First-principles data

Formula & System & Method & Remark & log10 of the rate of passage through the TS in s⁻¹ per free site from the gas-phase reactant at 1 Torr and 25 °C & log10 of the rate of passage through the TS in s⁻¹ per free site from the gas-phase reactant at 1 Torr and 250 °C & log10 of the rate of passage through the TS in s⁻¹ per free site from the gas-phase reactant at 1 Torr and 600 °C \\
\hline
(2×1)-reconstructed Si(100) surface with each dimer atom capped by a single F & etch step (*Si)2(*SiF)Si• + NF3(g) → (*Si)2(*SiF)SiF + NF2(g) (the dangling bond taking F from NF3), periodic slab with a lateral area of 1.18 nm² & transition-state theory on RPBE//r²SCAN+rVV10 & r2SCAN+rVV10 missed its lab check on barriers; semilocal DFT tends to lower or remove radicals' barriers & -1.0 & 0.7 & 1.8 \\